Calculated properties

| compound | symmetry | method | maximum local spin moment [Bohr magnetons] |
|---|---|---|---|
| MnAlO3 | P-1 | mBJ | 3.630 |